Within DFT-PBE, PtNi3GeSi3 (#6) is found to have a shortest distance from Si to its first shell of neighbours of 2.337 Å and a longest distance from Si to its first shell of neighbours of 2.851 Å.

Ge3Si3N8 (#9) was studied in DFT-PBEsol, where its shortest distance from Si to its first shell of neighbours equals 1.737 Å and its longest distance from Si to its first shell of neighbours equals 1.784 Å.

W3MoSi8 (#12) was studied in DFT-PBEsol, where its shortest distance from Si to its first shell of neighbours equals 2.585 Å and its longest distance from Si to its first shell of neighbours equals 2.626 Å.

SnSiO4 (P2) was studied in DFT-PBE, where its shortest distance from Si to its first shell of neighbours equals 1.621 Å and its longest distance from Si to its first shell of neighbours equals 1.653 Å.

GeSiO4 (C2) was studied in DFT-r2SCAN, where its shortest distance from Si to its first shell of neighbours equals 1.611 Å and its longest distance from Si to its first shell of neighbours equals 1.620 Å.

SiWO5 (#107) (at 15 GPa) was studied in DFT-PBEsol (remark: doubtful), where its shortest distance from Si to its first shell of neighbours equals 1.649 Å.

Pd4SiGe3 (#11) was studied in DFT-r2SCAN, where its shortest distance from Si to its first shell of neighbours equals 2.425 Å and its longest distance from Si to its first shell of neighbours equals 2.906 Å.

Within DFT-r2SCAN, Mg2CdIn2SiO8 (#8) is found to have a shortest distance from Si to its first shell of neighbours of 1.655 Å and a longest distance from Si to its first shell of neighbours of 1.796 Å.

Sn2GeSiO8 (#10) was studied in DFT-PBE, where its shortest distance from Si to its first shell of neighbours equals 1.768 Å and its longest distance from Si to its first shell of neighbours equals 1.902 Å.

Within DFT-PBE, Co2GeSi (#4) is found to have a shortest distance from Si to its first shell of neighbours of 2.326 Å and a longest distance from Si to its first shell of neighbours of 2.847 Å.

Within DFT-PBE, TaVMoSi6 (#3) is found to have a shortest distance from Si to its first shell of neighbours of 2.502 Å and a longest distance from Si to its first shell of neighbours of 3.260 Å.

Within DFT-PBEsol, Si3Ge5 (#6) is found to have a shortest distance from Si to its first shell of neighbours of 2.356 Å and a longest distance from Si to its first shell of neighbours of 2.429 Å.